Ta4VS8 [Cm] by r²SCAN (remark: doubtful: the cell and its end members may not have kept one structure) => energy of mixing from V5S8 and Ta5S8 in the C2/m structure -24.29 meV/atom